First-principles data

| Formula | Symmetry | Case | Theory | E_surf [J/m2] |
|---|---|---|---|---|
| Ag₂MgSnS₄(011) | Pc | - | r²SCAN+rVV10 | 0.5 |
| NaCl-type ScAs(100) | - | - | r²SCAN+rVV10 | 0.9 |
| T2-MgAl2C2 | P-3m1 | (10-12) surface | r2SCAN | 1.8 |
| Sb₃O₇F(310) | Cmmm | - | r2SCAN | 0.8 |
| ZrAu₃(001) | Pmmn | - | PBEsol | 1.5 |
| Ca₄As₂Te(321) | I4̄2d | - | r²SCAN+rVV10 | 0.8 |
| Mg₂IrAl(111) | F4̄3m | - | r2SCAN | 1.0 |
| Y₄Ti₃SnO₁₄(213̄1) | R3̄m | - | r2SCAN | 1.3 |